[PBEsol] cubic AlIrFeHf (space group F-43m): formation energy = -0.77 eV/atom
[LDA] tetragonal InN (indium(III) nitride) (space group P42/mnm): formation energy = -0.15 eV/atom; vs measured: InN (P63mc): formation enthalpy -4.2 kcal/mol (298 K)
[PBEsol] tetragonal PdCuHf2 (space group P4mm), (1+1) SL: formation energy = -0.43 eV/atom
[PET-OMAD-S (machine-learned potential)] monoclinic Pb2MgCaBa2 (space group P21/c), (2+2) SL: formation energy = -0.55 eV/atom